Mn3Ni3As2 (R3m) | r2SCAN | theoretical electronic band gap 0.0 eV
ScW2O6 (P42/mnm) | HSE06 | theoretical electronic band gap 0.0 eV